DFT results

Task: estimate the PBE result for WIrO4 (space group Cmmm).
Answer: density of states N(E) averaged over approximately E_F ± 0.2 eV 0.269 states/eV per atom

Q: What does PBE give for a film with its surfaces parallel to the (111) planes of nickel (thickness ~12 Å, Pd replacing the outermost Ni atoms)?
A: The density of states N(E) averaged over approximately E_F ± 0.2 eV is 1.487 states/eV per atom, the spin polarization around the Fermi energy is -72.71 % and the highest spin moment of any atom is 0.726 μB.

Task: estimate the WC result for the WTiO4(100) surface (space group Pmma) (film thickness 3.9 Å).
Answer: density of states N(E) averaged over approximately E_F ± 0.2 eV 0.196 states/eV per atom

Task: estimate the r2SCAN result for the Nb3MoCN2(100) surface (space group I4mm) (film thickness 8.7 Å).
Answer: density of states N(E) averaged over approximately E_F ± 0.2 eV 0.526 states/eV per atom

Q: What does r2SCAN give for a (100) film of TaTiSi2 (about 10 Å thick (on the ordered crystal's own axes), with Nb for the outermost Ti)?
A: The density of states N(E) averaged over approximately E_F ± 0.2 eV is 0.569 states/eV per atom.

Task: estimate the PW91 result for the copper(111) surface (space group Fm-3m) (film thickness 4.1 Å).
Answer: density of states N(E) averaged over approximately E_F ± 0.2 eV 0.351 states/eV per atom

Q: What does PBEsol give for a film with its surfaces parallel to the (110) planes of CuAl (thickness ~10 Å, Bi replacing the outermost Al atoms)?
A: The density of states N(E) averaged over approximately E_F ± 0.2 eV is 0.396 states/eV per atom.

Q: What does PBEsol give for KTiSe2 (space group R3m)?
A: The density of states N(E) averaged over approximately E_F ± 0.2 eV is 0.504 states/eV per atom, the Fermi velocity averaged over the Fermi surface is 2.211 10⁵ m/s, the spin polarization around the Fermi energy is 34.37 % and the highest spin moment of any atom is 0.648 μB.